RhAl (space group Pm-3m), Ag migration by the vacancy mechanism, on Al's site, paired with a vacancy of Al, rich limits set by the pure elements or spontaneous vacancies, ignoring other compounds by r2SCAN (remark: this method missed its lab check; diffusion in real samples may be far faster) → activation energy of diffusion with equilibrium vacancies, Rh-rich 2.70 eV, activation energy of diffusion with equilibrium vacancies, Al-rich 4.48 eV